First-principles data

| Formula | Case | Functional | Remark | Log10 of the net rate per site in s⁻¹, ignoring competing reactions (150 °C) | Log10 of the net rate per site in s⁻¹, ignoring competing reactions (250 °C) | Log10 of the net rate per site in s⁻¹, ignoring competing reactions (350 °C) |
|---|---|---|---|---|---|---|
| bare W(110) | reaction Mo(NMe2)4 → Mo(NMe2)3* + NMe2* (Mo(NMe2)4 = tetrakis(dimethylamido)molybdenum) at a full inhibitor layer of (dimethylamino)trimethylsilane (bound by SiMe3(NMe2) → SiC5H14N* + ½ H2; 2.0 per nm²), less one molecule per cell,, 1.48 nm² cell, gas at 10 Pa | transition-state theory on optB88-vdW//r2SCAN+rVV10 | not checked against measurements; the product can fall back, so it assumes a further step that takes 1 s; with estimated vibrations | -3.9 | -3.0 | -2.3 |
| amorphous SiO2 surface with an OH density of 4.1 nm⁻² | reaction O-H* + HfCl4 → O-HfCl3* + HCl at a full inhibitor layer of (dimethylamino)trimethylsilane (bound by SiMe3(NMe2) + H* → SiC3H9* + C2H7N; 2.8 per nm²), less one molecule per cell,, 10 Pa gas pressure, 1.45 nm² cell | transition-state theory on ωB97M-V//r2SCAN+rVV10 | not checked against measurements; one patch of a glass that a learned potential made; the slab has a lower form; with estimated vibrations | 2.8 | 2.2 | 1.8 |